First-principles data

r2SCAN gives KInAt4 [I-42m] a calculated band gap of 2.1 eV.
r2SCAN gives LiMn₆Ge₄Bi₂ [P6/mmm, #191] a calculated band gap of 0.0 eV.
HSE06 predicts that RbLuSn [P4/nmm] has a calculated band gap of 1.1 eV.
r2SCAN gives Li2TiSe3 [C2/m] a calculated band gap of 0.7 eV.
HSE06 predicts that ordered CsSr₀.₅Ca₀.₅Br₃ [P2₁/c, #14] has a calculated band gap of 5.8 eV.
PBE predicts that La₂GeI₂ [R3̄m, #166] has a calculated band gap of 0.4 eV.
HSE06 predicts that SrCuAlS₃ [Cmcm, #63] has a calculated band gap of 2.0 eV.
HSE06 predicts that Hg7Ga11Ge7P25 [P1] has a calculated band gap of 1.4 eV.
HSE06 gives LiAl(SO4)2 [P-4] a calculated band gap of 7.8 eV.
HSE06 predicts that LiBaSF [R-3m] has a calculated band gap of 4.5 eV.
PBE gives HfCo₃ [Pm3̄m, #221] a calculated band gap of 0.0 eV.
DD-r2SCANH with spin-orbit coupling predicts that CsP₃O₈ [P1, #1] has a calculated band gap of 9.7 eV.
HSE06 gives Ag₃VO₄ [R3c, #161] a calculated band gap of 2.4 eV.
HSE06 predicts that CrSi₂N₄ [P6₃/mmc, #194] has a calculated band gap of 0.6 eV.
Experiment gives Si0.8H0.2 (alloy, amorphous) an optical gap of 1.89 eV (film, a-Si:H, reactively sputtered, 20 at.% H, Tauc extrapolation). PBE gives Si₄H [Cmce, #64] a calculated band gap of 0.9 eV.
r2SCAN predicts that WTeO₆ [P2₁/c, #14] has a calculated band gap of 2.4 eV.